{"formula": "tetragonal rutile stannic oxide", "case": "Mn_Sn, charge 0, spin 3/2, about D2h symmetry, nucleus: Mn with 6 O at 1.94 to 1.96 Å, part of the defect and with the most spin", "xc": "PBEsol on HSE06 geometries", "remark": "not checked against measurements", "manganese-55 quadrupolar coupling constant [MHz]": -3.45}
{"formula": "wurtzite GaN", "sg": "P63mc", "case": "Mn on Ga's site next to interstitial F, charge 0, spin 3/2, about Cs symmetry, nucleus: Mn with 1 F at 1.82 Å and 4 N at 1.92 to 2.02 Å, part of the defect and with the most spin", "xc": "DD-PBE0 on HSE06 geometries", "remark": "not checked against measurements; the sign means little, as η is near 1", "manganese-55 quadrupolar coupling constant [MHz]": -48.7}